Calculated properties

| crystal | symmetry | functional | result |
|---|---|---|---|
| LiFe5S8 | R-3m | r2SCAN linear response | linear-response magnon bandwidth W 252 meV; θ_CW (linear response) -1692 K; mean-field Curie temperature from linear-response theory 1377 K |
| Cs3Sb7 | P63mc | r²SCAN | theoretical density 3.05 g cm⁻³; signed distance to the hull of all other phases (positive above) 30 meV/atom; cohesive energy E_c 2.37 eV/atom |